According to GGA-PBEsol, Ag2CuNTe4 [I-42m] has a D(E) averaged from about 0.4 eV below to about 0.4 eV above EF of 0.606 states/eV per atom and an E − E(I4̄ ordering) of 49.23 meV per atom.

At the r²SCAN+D3(BJ) level, BiSb3S3 [R-3m] (-1% biaxial strain in the (0001) plane) shows a D(E) averaged from about 0.4 eV below to about 0.4 eV above EF of 0.085 states/eV per atom, a strain energy Es of 1.530 meV per atom and a direction-averaged in-plane stress σip (positive for tension) of -0.928 GPa.

At the optB88-vdW level, MnV₁₁ [Immm, No. 71] shows a D(E) averaged from about 0.4 eV below to about 0.4 eV above EF of 1.451 states/eV per atom.

At the SOGGA level, Hf2V2SSe7 [P3m1] shows a D(E) averaged from about 0.4 eV below to about 0.4 eV above EF of 0.435 states/eV per atom, a spin polarization around the Fermi energy of -15.34 % and a largest local magnetic moment (spin contribution) of 0.971 μB.

According to WC, WScMg₂O₆ [R3, No. 146] (R3-ordered, unlike-pair fraction 75%) has a D(E) averaged from about 0.4 eV below to about 0.4 eV above EF of 0.540 states/eV per atom.

According to GGA-PBEsol, Al₄In₃P₄Sb₃ [R3m, No. 160] has a D(E) averaged from about 0.4 eV below to about 0.4 eV above EF of 0.142 states/eV per atom.

According to v2-sregTM, FeCrTa₂ [P4₂/mmc, No. 131] has a D(E) averaged from about 0.4 eV below to about 0.4 eV above EF of 0.691 states/eV per atom, a spin polarization around the Fermi energy of 26.28 % and a largest local magnetic moment (spin contribution) of 0.749 μB.

According to DFT-LDA, orthorhombic Al₆Mn (under uniaxial strain of -1.5% in the [001] direction) has a D(E) averaged from about 0.4 eV below to about 0.4 eV above EF of 0.338 states/eV per atom.